r²SCAN with semicore states predicts that an O atom (bonded to 1 In and 3 Zn at 1.91 to 2.28 Å) in amorphous In-Ga-Zn-O (In:Ga:Zn = 3:1:1) (defect-free, quenched sample 1) (remark: such values missed their lab check; a learned potential made the glass; the sign means little, as η is near 1) has a ¹⁷O C_Q of 2.82 MHz.

r2SCAN meta-GGA gives an O atom (bonded to 4 In at 2.16 to 2.29 Å) in amorphous In-Ga-Zn-O (In:Ga:Zn = 10:1:1) (defect-free, quenched sample 1) (remark: such values missed their lab check; a learned potential made the glass) a ¹⁷O C_Q of -1.70 MHz and an EFG asymmetry parameter η of 0.40.